Within DFT (r2SCAN), trigonal Ti3S4Te2 (No. 164) (-2.25% (0001) biaxial strain) is found to have a density of states within about 0.2 eV of the Fermi level of 0.359 states/eV per atom.

Within hybrid DFT (HSE06), tetragonal MnFeNi4Ga2 (No. 123) (+1% uniaxial strain parallel to [001]) (remark: doubtful: it relaxed to a cell whose proportions differ from the given one's by over 8%) is found to have a net magnetic moment of 1.20 μB/atom.